DFT results

We ran r2SCAN on CuFeSb2Te2 [Pmc21] (remark: not the ground state) and found that its magnetic moment is 0.49 μB per atom. We ran LDA on an atomically thin sheet of 2H-S2Sn [P-3m1] (5 ML) and found that its electron effective mass is 0.38 electron masses. When Pd substituting for Mo in Mo [Im-3m] (1 in 32) is calculated with PET-MAD-S 1.6 (machine-learned potential), the substitution energy is 0.59 eV. We ran r2SCAN on the (010) surface of TiTaO4 [P2/c] (11.3 Å film) and found that its mean distance to the nearest neighbour is 1.918 Å, its distance between the film's outermost nuclei is 10.04 Å and its shortest distance between two atoms is 1.858 Å. We ran r2SCAN on the Ta_W defect in CaO4W [I41/amd] (substituted fraction x = 1/6) and found that its calculated widest gap near the Fermi level is 4.662 eV and its calculated gap between filled and empty levels is 0.174 eV. When the (11-20) surface of Au2BiCu2Sn3 [P3m1] (4.3 Å thick) is calculated with HSE06 (remark: doubtful), the density of states within about 0.2 eV of the Fermi level is 0.354 states/eV per atom. When Pd5Ag2Te [I4mm] is calculated with r2SCAN, the density of states within about 0.4 eV of the Fermi level is 0.421 states/eV per atom. When the (11-20) surface of C2HfNTi2 [P3m1] (9.3 Å thick) is calculated with PBEsol, the density of states within about 0.2 eV of the Fermi level is 0.365 states/eV per atom. We ran PBEsol on the (001) surface of PtPu2 [Pnma] (9.2 Å thick) and found that its density of states within about 0.2 eV of the Fermi level is 4.302 states/eV per atom, its spin polarisation near the Fermi level is 89.72 % and its largest spin moment on one atom is 5.139 μB. We ran MACE-MPA-0 (machine-learned potential) on the (110) surface of Ca3CuN2O [P4/mmm] (4.9 Å thick) and found that its surface energy is 0.62 J/m². When the (100) surface of Cs2MnO4Rb [Imm2] (15.7 Å thick) is calculated with HISS, the largest spin moment on one atom is 1.710 μB. When Te substituting for Pb in PbO2 [Pnma] (1 in 8) is calculated with OFR2, the density of states within about 0.4 eV of the Fermi level is 0.129 states/eV per atom. We ran LDA on a (100) surface slab of PdSb2Zr (thickness ≈ 8 Å, indices referred to the ordered cell, As substituted for the outermost Sb) and found that its calculated band gap is 0.00 eV. When the Ag_i^0 defect in Ag7SrZn5 [C2] (supercell size: 26 atoms) is calculated with r2SCAN+SOC, the density of states within about 0.4 eV of the Fermi level is 0.300 states/eV per atom. We ran BEEF-vdW on the Bi_Pb defect (site 1 of 2) in NbO6Pb2Zr [R3m] (substituted fraction x = 1/8) (remark: doubtful: a missing or small moment may come from starting with too little spin, or none) and found that its density of states within about 0.4 eV of the Fermi level is 0.162 states/eV per atom. We ran PBEsol on ordered CdSe0.375S0.125Te0.5 [Pm] and found that its density is 5.682 g/cm³, its mean distance to the nearest neighbour is 2.672 Å, its lattice constant a is 7.660 Å, its lattice constant b is 4.433 Å, its lattice constant c is 14.68 Å and its β of the conventional cell is 100.1 °.